Calculations on a tungsten dopant on a hafnium site (W_Hf) in monoclinic HfO2 (charge -2, spin 1, about C1 symmetry, nucleus: Hf with 7 O at 2.04 to 2.32 Å, 2.87 Å from the atom with the most spin) with HSE06 (remark: hardly checked against measurements for such a metal; this charge is never the stable one; the isotropic part lacks core polarization) yield a ¹⁷⁷Hf principal hyperfine coupling constant (smallest in magnitude) of -17.7 MHz, an intermediate-magnitude principal value of the ¹⁷⁷Hf hyperfine tensor of -18.5 MHz and a ¹⁷⁷Hf principal hyperfine coupling constant (largest in magnitude) of -21.5 MHz.